Simulation summary

[PET-OMat-S (machine-learned potential)] orthorhombic PuCoC₂ (010) (Amm2), slab thickness = 4.5 Å: γ_surf = 2.19 J m⁻²
[DFT-r2SCAN] Ir3Ni5Si8 (Cm), neutral Si vacancy (site 5 of 6), 32-atom cell: N(E) within ~0.4 eV of E_F = 0.273 states/eV per atom
[DFT-r2SCAN] Al4CS4 (Cmc21): formation energy per atom = -0.95 eV/atom
[DFT-r2SCAN] monoclinic Ca₂MgRh₂ (C2/m): bulk modulus = 68 GPa